Crystal & Space group & Case & Method & Remark & Result \\
\hline
V4InGaC2 & P-6m2 & (11-20) surface, 4.4 Å film & DFT (r2SCAN) & - & average nearest-neighbor distance 2.126 Å; distance between the top and bottom atomic planes of the slab 3.231 Å; minimum atomic pair distance r$_{min}$ 1.910 Å \\
cubic AlGaFe$_2$ & Fm$\bar{3}$m, #225 & neutral vacant Al site (Va$_{Al}$), 32 atoms/cell & DFT (r2SCAN) & - & density of states within about 0.4 eV of the Fermi energy 0.751 states/eV per atom; spin polarisation in the vicinity of the Fermi level -52.76 %; largest atomic spin magnetic moment 2.764 μB \\
rhombohedral Au$_3$Ba$_2$ & R$\bar{3}$m, #166 & - & WC & - & density of states within about 0.2 eV of the Fermi energy 0.508 states/eV per atom \\
BaCoO2 & P3121 & neutral H interstitial, 36-atom cell & vdW-DF-C09 & - & computed energy gap between occupied and unoccupied states 0.000 eV \\
orthorhombic B$_4$PN$_3$ & Imm2, #44 & - & M06-SX & - & effective mass of electrons 0.41 m₀ \\
hexagonal GaZnMn$_4$C$_2$ (11$\bar{2}$0) surface & P$\bar{6}$m2, #187 & 5.7-Å-thick slab & PET-OMat-S (machine-learned potential) & - & surface energy σ 1.94 J m⁻² \\
tetragonal CuY$_8$Se$_7$ & I4/mmm, #139 & - & hybrid DFT (HSE06) & - & density of states within about 0.4 eV of the Fermi energy 0.388 states/eV per atom \\
Ca9In4 & I4/m & (101) surface, 9.8 Å film & DFT-PBEsol & - & surface energy σ 0.63 J m⁻² \\
tetragonal GaAgLa$_6$ (1 0 0) surface & I4/mmm, #139 & 13.3-Å-thick slab & DFT (LDA) & - & workfunction 3.19 eV \\
TaNb & Fd-3m & Hf substituting for Nb, 1 in 16 & rev-vdW-DF2 & doubtful: it includes the strain energy of another functional's geometry & substitutional energy 0.23 eV \\
tetragonal Ir$_2$TaTi$_5$ & P$\bar{4}$m2, #115 & neutral Ti-on-Ta antisite defect (Ti$_{Ta}$), 32 atoms/cell & DFT (r2SCAN) & - & density of states within about 0.4 eV of the Fermi energy 1.123 states/eV per atom \\
monoclinic Al$_5$Cu$_2$Ag$_2$Ni & Cm, #8 & - & revTPSS & doubtful: it includes the strain energy of another functional's geometry & E$_{form}$ -0.19 eV per atom \\